Simulation summary

formula	space group	system	functional	result
Ge3TeSe2	P3m1	Ga on Ge's site, site 1c at 2/3 1/3 0.68, in the growth that favours it most	r²SCAN+rVV10 with HSE06 band edges	midgap formation energy 0.51 eV
Ca₂Zn₂Bi₃(001)	C2/m, #12	outermost layer Ca, subsurface Bi	r²SCAN+rVV10	E_vac − E_F 4.00 eV